Calculated properties

With r2SCAN meta-GGA, we obtain for CaSe2O5 (space group Pbcn) a nearest neighbours (Se–O) of 1.66 Å and a nearest neighbours (Ca–O) of 2.34 Å.

With r2SCAN meta-GGA, we obtain for orthorhombic Rh3 Y4 Zn1 (space group Pmmm) a nearest neighbours (Y–Rh) of 2.93 Å and a nearest neighbours (Y–Zn) of 2.99 Å.

With r2SCAN meta-GGA, we obtain for orthorhombic B6 Mg2 Ru1 (space group Pbam) a nearest neighbours (B–B) of 1.71 Å, a nearest neighbours (Ru–B) of 2.27 Å and a nearest neighbours (Mg–B) of 2.45 Å.

Calculations on monoclinic F6 Na3 Zn1 (space group P21/c) with r2SCAN meta-GGA yield a nearest neighbours (Zn–F) of 1.86 Å and a nearest neighbours (Na–F) of 2.22 Å.

With r2SCAN+U, we obtain for monoclinic Co3 Mn3 O16 Sn2 (space group Cm) a nearest neighbours (Co–O) of 1.85 Å, a nearest neighbours (Mn–O) of 1.89 Å and a nearest neighbours (Sn–O) of 2.00 Å.

With r2SCAN meta-GGA, we obtain for Mg5Ag2Ga (space group Pbam) a nearest neighbours (Mg–Ga) of 2.77 Å and a nearest neighbours (Mg–Ag) of 2.84 Å.

With r2SCAN+rVV10, we obtain for triclinic C6H7N5O4S (space group P-1) a nearest neighbours (O–S) of 1.45 Å.

Calculations on monoclinic Br6 Cs2 La1 Tl1 (space group P21/c) with r2SCAN+rVV10 yield a nearest neighbours (La–Br) of 2.93 Å, a nearest neighbours (Tl–Br) of 3.21 Å and a nearest neighbours (Cs–Br) of 3.60 Å.